Calculated properties

PET-OMat-S (machine-learned potential) predicts that Sr6Pt2Au in P-31m has a volume of 39.6 A^3/atom.

DFT-HSE06 gives HfZr2CoNi2Al3 in Amm2 (ε_biax = +1% in the (001) plane) a theoretical electronic band gap of 0.00 eV.